First-principles data

ωB97M-V/SMD//B3LYP-D4 with no outer waters gives [GeOCl(OH)]2- in aqueous media (trigonal pyramidal, S = 0) an intrinsic atomic orbital charge on Ge of 0.63 e, an intrinsic atomic orbital charge on the Cl ligand of -0.80 e, an intrinsic atomic orbital charge on the oxo ligand of -1.24 e, an intrinsic atomic orbital charge on the hydroxide ligand of -0.60 e and an intrinsic atomic orbital charge on the most positive H of 0.370 e.